DFT results

Calculations on alpha-potassium gadolinium tungstate with r²SCAN+U yield a minimum optical phonon frequency at q = 0 of 76 1/cm. Calculations on Fe7Ni5 (space group P4/mmm) with r²SCAN, for the best-conducting or the mean polarisation (remark: above a zero of ε1 at 1.29 eV that is too damped to count) yield a lowest plasmon resonance energy (max-conductivity or avg. polarization) of 12.02 eV. With a photodiode's simulation (drift-diffusion, with HSE06's gap and AMSET on r²SCAN's bands), we obtain for CdMg$_{2}$O$_{3}$ (space group I4/mmm) (wavelength: 470, thickness: 500, diameter: 20, bias: 1.2, gap: HSE06, bands: semilocal) (remark: for evenly absorbed light, since the calculation absorbs none) a bandwidth (BW) as a photodiode of 20.83 GHz and a photocurrent density at saturation of 7533.1 A/cm². Calculations on hexagonal zinc metatitanate (gap: own, wavelength: 589, thickness: 500) with r²SCAN with independent particles and r²SCANh's gap, at long wavelengths yield a static refractive index in the independent-particle approximation of 2.23 and a zero-frequency birefringence at the independent-particle level of 0.153.